Computed values

C5H6CoO4 [P2/c]; r2SCAN+rVV10; electrons per atom (filled shells, Co 3d): 7.2; band centre from the valence band top (filled shells, Co 3d): -1.78 eV; electrons per atom (filled shells, H 1s): 0.7; band centre from the valence band top (filled shells, H 1s): -5.55 eV; electrons per atom (filled shells, C 2p): 2.5; band centre from the valence band top (filled shells, C 2p): -5.81 eV
Ga3Rh4Fe [P4/mmm]; DFT (r2SCAN); electrons per atom (filled shells, Ga 4p): 2.1; band centre from the Fermi level (filled shells, Ga 4p): -4.68 eV
GaIn2BaGe [Imm2]; DFT (r2SCAN); electrons per atom (filled shells, Ba 5p): 5.9; band centre from the Fermi level (filled shells, Ba 5p): -14.40 eV; electrons per atom (filled shells, In 5s): 1.1; band centre from the Fermi level (filled shells, In 5s): -6.06 eV; electrons per atom (filled shells, In 5p): 2.2; band centre from the Fermi level (filled shells, In 5p): -3.47 eV
Nb4Ir5Sb5 [I-4]; DFT (r2SCAN); electrons per atom (filled shells, Nb 4d): 4.1; band centre from the valence band top (filled shells, Nb 4d): -2.47 eV; electrons per atom (filled shells, Ir 5d): 8.0; band centre from the valence band top (filled shells, Ir 5d): -3.06 eV; electrons per atom (filled shells, Sb 5s): 1.5; band centre from the valence band top (filled shells, Sb 5s): -9.90 eV
NaLiPbCl4 [Imma]; r2SCAN+rVV10; electrons per atom (filled shells, Pb 6s): 2.0; band centre from the valence band top (filled shells, Pb 6s): -5.93 eV; electrons per atom (filled shells, Pb 6p): 1.3; electrons per atom (filled shells, Cl 3p): 5.6; band centre from the valence band top (filled shells, Cl 3p): -1.93 eV
CuRbSbCl5 [C2/c]; r2SCAN+rVV10; electrons per atom (filled shells, Rb 4p): 6.0; band centre from the valence band top (filled shells, Rb 4p): -10.62 eV; electrons per atom (filled shells, Cu 3d): 9.8; band centre from the valence band top (filled shells, Cu 3d): -0.64 eV; electrons per atom (filled shells, Sb 5s): 2.0; band centre from the valence band top (filled shells, Sb 5s): -8.47 eV
C12H13NO3S [P21]; r2SCAN+rVV10; electrons per atom (filled shells, C 2p): 2.7; band centre from the valence band top (filled shells, C 2p): -4.74 eV; electrons per atom (filled shells, H 1s): 0.7; band centre from the valence band top (filled shells, H 1s): -5.30 eV; electrons per atom (filled shells, O 2p): 4.6; band centre from the valence band top (filled shells, O 2p): -3.86 eV
VP2O7 [P21]; r2SCAN+U; electrons per atom (filled shells, V 3d): 2.9; band centre from the valence band top (filled shells, V 3d): -3.72 eV; electrons per atom (filled shells, P 3p): 1.1; band centre from the valence band top (filled shells, P 3p): -6.34 eV; electrons per atom (filled shells, O 2p): 5.0; band centre from the valence band top (filled shells, O 2p): -3.96 eV
Ni2GeP [Pnma]; DFT (r2SCAN); electrons per atom (filled shells, P 3p): 3.7; band centre from the Fermi level (filled shells, P 3p): -5.00 eV
Fe3OF5 [Pm]; r2SCAN+U; electrons per atom (filled shells, Fe 3d): 6.0; band centre from the valence band top (filled shells, Fe 3d): -4.78 eV; electrons per atom (filled shells, O 2p): 5.2; band centre from the valence band top (filled shells, O 2p): -3.97 eV; electrons per atom (filled shells, F 2p): 5.7; band centre from the valence band top (filled shells, F 2p): -5.96 eV
CdYKSe3 [Cmcm]; r2SCAN+rVV10; electrons per atom (filled shells, K 3p): 6.0; band centre from the valence band top (filled shells, K 3p): -13.37 eV; electrons per atom (filled shells, Y 4d): 1.8; electrons per atom (filled shells, Cd 4d): 10; band centre from the valence band top (filled shells, Cd 4d): -8.11 eV; electrons per atom (filled shells, Se 4p): 4.9
CuPd3Sr2Sb4 [P-4m2]; DFT (r2SCAN); electrons per atom (filled shells, Pd 4d): 9.4; band centre from the Fermi level (filled shells, Pd 4d): -3.35 eV; electrons per atom (filled shells, Cu 3d): 9.8; band centre from the Fermi level (filled shells, Cu 3d): -2.96 eV; electrons per atom (filled shells, Sb 5s): 1.7; band centre from the Fermi level (filled shells, Sb 5s): -9.59 eV
AgCo2Y6 [Immm]; DFT (r2SCAN); electrons per atom (filled shells, Y 4d): 2.1; band centre from the Fermi level (filled shells, Y 4d): -1.37 eV; electrons per atom (filled shells, Co 3d): 7.9; band centre from the Fermi level (filled shells, Co 3d): -1.78 eV; electrons per atom (filled shells, Ag 4d): 9.7; band centre from the Fermi level (filled shells, Ag 4d): -5.04 eV
GaInAu2La [P4/nmm]; DFT (r2SCAN); electrons per atom (filled shells, Ga 4p): 2.3; band centre from the Fermi level (filled shells, Ga 4p): -3.08 eV
C7H10B2O5 [P-1]; r2SCAN+rVV10; electrons per atom (filled shells, C 2p): 2.9; band centre from the valence band top (filled shells, C 2p): -4.20 eV; electrons per atom (filled shells, H 1s): 0.6; band centre from the valence band top (filled shells, H 1s): -5.78 eV; electrons per atom (filled shells, B 2p): 1.3; band centre from the valence band top (filled shells, B 2p): -4.92 eV
ZrPdSi3 [P2/m]; DFT (r2SCAN); electrons per atom (filled shells, Zr 4d): 3.2; band centre from the Fermi level (filled shells, Zr 4d): -2.62 eV; electrons per atom (filled shells, Pd 4d): 9.2; band centre from the Fermi level (filled shells, Pd 4d): -5.17 eV; electrons per atom (filled shells, Si 3p): 2.8; band centre from the Fermi level (filled shells, Si 3p): -4.46 eV
AuAg2Mg4Ba [R-3m]; DFT (r2SCAN); electrons per atom (filled shells, Ba 5p): 6.0; band centre from the Fermi level (filled shells, Ba 5p): -14.16 eV; electrons per atom (filled shells, Ag 4d): 9.9; band centre from the Fermi level (filled shells, Ag 4d): -5.04 eV; electrons per atom (filled shells, Au 5d): 9.8; band centre from the Fermi level (filled shells, Au 5d): -5.17 eV
Ru3Mo [Pmmn]; DFT (r2SCAN); electrons per atom (filled shells, Mo 4d): 5.1; band centre from the Fermi level (filled shells, Mo 4d): -2.74 eV; electrons per atom (filled shells, Ru 4d): 7.2; band centre from the Fermi level (filled shells, Ru 4d): -2.88 eV
Sn2InYCl8 [P-1]; r2SCAN+rVV10; electrons per atom (filled shells, Sn 5p): 1.4; electrons per atom (filled shells, Cl 3p): 5.4; band centre from the valence band top (filled shells, Cl 3p): -2.73 eV
CH7F5N4Zr [Pnma]; r2SCAN+rVV10; electrons per atom (filled shells, H 1s): 0.5; band centre from the valence band top (filled shells, H 1s): -7.01 eV; electrons per atom (filled shells, F 2p): 5.6; band centre from the valence band top (filled shells, F 2p): -3.67 eV
Y8CP3Se3 [R-3m]; DFT (r2SCAN); electrons per atom (filled shells, Y 4d): 2.0; electrons per atom (filled shells, C 2p): 3.4; band centre from the Fermi level (filled shells, C 2p): -2.22 eV; electrons per atom (filled shells, P 3p): 3.9; band centre from the Fermi level (filled shells, P 3p): -3.23 eV; electrons per atom (filled shells, Se 4p): 4.6
Ca3Pd2As3 [Cmcm]; DFT (r2SCAN); electrons per atom (filled shells, Pd 4d): 9.4; band centre from the Fermi level (filled shells, Pd 4d): -3.04 eV; electrons per atom (filled shells, As 4s): 1.7; band centre from the Fermi level (filled shells, As 4s): -10.98 eV; electrons per atom (filled shells, As 4p): 4.2; band centre from the Fermi level (filled shells, As 4p): -2.86 eV
In2Pd4Ba3 [C2/m]; DFT (r2SCAN); electrons per atom (filled shells, In 5p): 2.2; band centre from the Fermi level (filled shells, In 5p): -2.32 eV
Ga3ZnNi12 [P4/mmm]; DFT (r2SCAN); electrons per atom (filled shells, Ga 4p): 2.5; band centre from the Fermi level (filled shells, Ga 4p): -4.35 eV
KAlP2O7 [P21/c]; DFT (r2SCAN); electrons per atom (filled shells, O 2p): 5.1; band centre from the valence band top (filled shells, O 2p): -2.98 eV
ScZrGe2 [Amm2]; DFT (r2SCAN); electrons per atom (filled shells, Sc 3d): 2.0; band centre from the Fermi level (filled shells, Sc 3d): -1.93 eV; electrons per atom (filled shells, Zr 4d): 3.2; band centre from the Fermi level (filled shells, Zr 4d): -2.25 eV; electrons per atom (filled shells, Ge 4s): 1.3; band centre from the Fermi level (filled shells, Ge 4s): -9.21 eV
Mn2BaSi2O7 [C2/c]; r2SCAN+U; electrons per atom (filled shells, O 2p): 5.2; band centre from the valence band top (filled shells, O 2p): -3.92 eV
Zn17Ba2 [R-3m]; DFT (r2SCAN); electrons per atom (filled shells, Ba 5p): 6.0; band centre from the Fermi level (filled shells, Ba 5p): -13.14 eV; electrons per atom (filled shells, Zn 3d): 10; band centre from the Fermi level (filled shells, Zn 3d): -7.51 eV
Al3ZnTi12 [P4/mmm]; DFT (r2SCAN); electrons per atom (filled shells, Ti 3d): 3.0; band centre from the Fermi level (filled shells, Ti 3d): -1.24 eV; electrons per atom (filled shells, Zn 3d): 9.9; band centre from the Fermi level (filled shells, Zn 3d): -7.01 eV; electrons per atom (filled shells, Al 3p): 2.6; band centre from the Fermi level (filled shells, Al 3p): -2.48 eV
AlAc2N3 [Cmce]; DFT (r2SCAN); electrons per atom (filled shells, Al 3p): 0.9; band centre from the valence band top (filled shells, Al 3p): -3.10 eV; electrons per atom (filled shells, Ac 6d): 1.4; band centre from the valence band top (filled shells, Ac 6d): -2.00 eV; electrons per atom (filled shells, Ac 5f): 0.4; band centre from the valence band top (filled shells, Ac 5f): -1.82 eV
NiCo2Ge2 [Pmma]; DFT (r2SCAN); electrons per atom (filled shells, Ge 4p): 2.9; band centre from the Fermi level (filled shells, Ge 4p): -4.22 eV
Ga2Cu3Dy [P6/mmm]; DFT (r2SCAN); electrons per atom (filled shells, Ga 4p): 2.6; band centre from the Fermi level (filled shells, Ga 4p): -3.52 eV